1. PbSiC2 (P3m1), Ga substituting for Si (site 1 of 3), 16.7% Ga: DFT (PBEsol) unit-cell parameter a 3.405 angstrom, c 17.06 angstrom, average distance from the dopant site to its 4 nearest neighbors 2.073 angstrom, per-atom volume change ΔV/V_0 1.811 %
2. elemental antimony (Sb), (11-20) slab, thickness ≈ 11 Å: DFT (PBEsol) unit-cell parameter a 4.448 angstrom, unit cell dimension b 6.203 angstrom, mean nearest-neighbor separation 2.840 angstrom, thickness d from the bottommost to the topmost atom 8.373 angstrom
3. tetragonal InNi6Fe (#123), Co_Ni defect (next to 4 In and 8 Ni), 8.33% Co substitution: DFT (PBEsol) unit-cell parameter a 3.596 angstrom, c 7.127 angstrom, average distance from the dopant site to its 12 nearest neighbors 2.596 angstrom, per-atom volume change ΔV/V_0 -0.034 %
4. trigonal GeSi2 (#164), C_Ge defect, 1 of 8 replaced: DFT (PBE) unit-cell parameter a 3.868 angstrom, c 9.428 angstrom, average distance from the dopant site to its 4 nearest neighbors 2.062 angstrom, per-atom volume change ΔV/V_0 -5.487 %
5. orthorhombic VWS3Te (#31): PBE+D3(BJ) unit-cell parameter a 3.245 angstrom, unit cell dimension b 5.590 angstrom, c 12.37 angstrom, ρ 6.788 g/cm^3, mean nearest-neighbor separation 2.419 angstrom, average interlayer distance d 6.184 angstrom
6. Al5GaN6 (P3m1), C substituting for N (site 6 of 6), 1 in 24: DFT (PBEsol) unit-cell parameter a 3.130 angstrom, c 15.13 angstrom, average distance from the dopant site to its 4 nearest neighbors 1.952 angstrom, per-atom volume change ΔV/V_0 0.773 %
7. TaMoS4 (P-6m2), As substituting for S (next to 3 Ta), 25% As: PBE+D3(BJ) unit-cell parameter a 3.134 angstrom, c 12.70 angstrom, average distance from the dopant site to its 3 nearest neighbors 2.782 angstrom, per-atom volume change ΔV/V_0 -0.147 %
8. InAlSe2, sheet: DFT (PBE) unit-cell parameter a 3.917 angstrom, mean nearest-neighbor separation 2.580 angstrom, thickness d from the bottommost to the topmost atom 5.157 angstrom, average distance between Al and its 4 nearest neighbours 2.558 angstrom